Simulation summary

At the SevenNet-0 (machine-learned potential) level, Cu2MgSiTe3Se (Cm) shows a wavenumber of the lowest-lying optical phonon at the Brillouin zone centre (negative if imaginary) of 47.88 cm⁻¹.
At the r²SCAN level, NbTa3 (Immm) (at 8 GPa) shows a cell length a of 3.259 Å, a unit-cell edge length b of 4.620 Å, a c-axis lattice parameter of 9.224 Å, a density of 15.20 g/cm3 and an average nearest-neighbour interatomic distance of 2.799 Å.